crystal & system & theory & remark & Gibbs energy barrier at 25 °C (largest rise from the reactants or any minimum reached first) [kJ/mol] & log10 of the Eyring rate per bond in s⁻¹ (25 °C, in pure water) \\
\hline
the aqueous cleavage of the Ge-O bond of Ge(OH)3-OSiH3 (a cluster model of SiGe's oxide) by water & 3 further explicit waters, in pure water, associative path & ωB97M-V/SMD//B3LYP-D4 & this method missed its lab check & 51.8 & 3.7 \\